Calculated properties

- Ti2TaZn6 (space group P6/mmm): PET-MAD-S 1.6 (machine-learned potential) (remark: without LO-TO splitting) highest Γ-point phonon frequency 257 cm^-1